Computed values

Formula; Symmetry; System; Method; Remark; Smallest-magnitude principal value of the ²⁹Si hyperfine tensor [MHz]; ²⁹Si hyperfine parameter A2 (principal values ordered by magnitude) [MHz]; Silicon-29 hyperfine interaction along the principal axis of strongest coupling [MHz]
diamond cubic Si; Fd-3m; Cl on Si's site, charge +2, spin 1/2, about C2v symmetry, nucleus: Si with 4 Si at 2.35 to 2.37 Å, 3.54 Å from the atom with the most spin, mean of 4 alike; HSE06; the isotropic part lacks core polarization; -12.8; -13.9; -15.5